| compound | symmetry | functional | remark | bulk modulus [GPa] |
|---|---|---|---|---|
| HfAg₂Rb₂Te₄ | C222 | r2SCAN meta-GGA | - | 20 |
| WMo₅Nb₂ | Immm | MACE-MPA-0 (machine-learned potential) | - | 295 |
| PtAu3In2 | C2/m | DFT (PBEsol) | - | 121 |
| AlMo₅ | C2/m | SevenNet-0 (machine-learned potential) | - | 210 |
| Ta8Cr | I4/mmm | MACE-MPA-0 (machine-learned potential) | - | 210 |
| Cs2BaSrTe2F2 | P4mm | DFT-LDA | - | 34 |
| Ni8Sn2Sb | Immm | PET-OMat-S (machine-learned potential) | - | 150 |
| AlCu₂Co₂ | R3̄m | EAM (force field) | - | 108 |
| SnIrSe | P2₁/c | DFT (PBEsol) | - | 135 |
| Pt₅Mg₂AsP | P4mm | r2SCAN meta-GGA | - | 164 |
| Hf3NbCN2 | I4mm | DFT (PBEsol) | - | 237 |
| V4In2CN | P-3m1 | DFT (PBEsol) | - | 170 |
| AuCs₅As₂ | R3̄m | DFT (PBEsol) | - | 17 |
| HgCd₄S₅ | Imm2 | Stillinger-Weber (force field) | - | 62 |
| Pd7Te | Fm-3m | HSE12 | - | 167 |
| Zn₆Au₂CuTa₃ | Cmmm | r2SCAN meta-GGA | - | 152 |
| NbGaO₄ | I4₁md | DFT (PBEsol) | - | 212 |
| Pt₅S₄Se₆ | P3m1 | PET-MAD-S 1.6+D3(BJ) (machine-learned potential) | - | 48 |
| Ga₂Cu₃Au₆ | P1̄ | r2SCAN meta-GGA | - | 129 |
| Nb3MoRu | Cmcm | DFT (PBEsol) | - | 234 |
| GaMn₄C₂As | P6̄m2 | DFT (PBEsol) | - | 198 |
| ZnZr₂O | Cmcm | r2SCAN meta-GGA | - | 148 |
| Ag₄Au | I4/mmm | DFT (PBEsol) | - | 130 |
| CuZn₃Au₁₂ | Im3̄m | PET-OMat-S (machine-learned potential) | - | 126 |
| Sn₂In₂Ag₅ | P1̄ | SevenNet-l3i5 (machine-learned potential) | doubtful: it relaxed to a cell whose proportions differ from the given one's by over 8% | 57 |
| Ni₂Fe₃Mn₂ | C2/m | PET-OMat-S (machine-learned potential) | not the ground state | 80 |
| MnInAl₂Zn₂S₈ | C2/m | PET-OMat-S (machine-learned potential) | - | 72 |
| Ba2Sr2P2O | I4/mmm | DFT (PBEsol) | - | 51 |
| Ru4Pd4SbAs3 | P-43m | r2SCAN meta-GGA | - | 182 |
| Cd₂RbCsAs₂ | P4mm | DFT (PBEsol) | - | 22 |
| Nb₆TeSe | Pm3̄ | r2SCAN meta-GGA | - | 171 |
| Ni₅Co₃ | Cmmm | PET-OMat-S (machine-learned potential) | - | 190 |